Crystal & Symmetry & Method & Result & observed \\
\hline
AlAs (aluminum arsenide) & No. 55 & r2SCAN & mass density 3.63 g/cm^3; ΔE vs. competing phases 43 meV per atom; crystal binding energy relative to isolated atoms 3.81 eV/atom & AlAs (F-43m): cohesive energy = 3.78 eV per atom (bulk 3D crystal); AlAs (cubic, F-43m): density = 3.76 g/cm³ (300 K) \\
NaLaO(SO4) & No. 14 & r2SCAN & volume 13 Å^3/atom & - \\